Compound; Symmetry; Case; Theory; Remark; Calculated E_gap [eV]
Cd2SiO4; Pbam; -; hybrid DFT (HSE06); -; 2.73
Ba2SnPbO6; Fm-3m; -; sX-LDA; -; 1.31
TiOsTe; F-43m; -; PBEsol+DMFT; -; 0.49
HfZr3W4N4; I4mm; -; hybrid DFT (HSE06); -; 0.00
Sn3GeS2Se6; P3m1; +2.4% uniaxial strain along [1-100], other dimensions held; optB88-vdW; doubtful: the gap is so narrow that the bands may be crossed or inverted; 0.05
Hg4At3Br5; Cm; -; HISS; -; 2.57
GeTiO4; Cc; +2% biaxial strain in the (100) plane; GW (G0W0@r2SCAN); doubtful: the cells may differ in a second way, such as a distortion that only some of them made, so their differences needn't come from the stated change; 7.03
Cd3S2Se; Cmc21; -; evGW0@r2SCAN; -; 2.15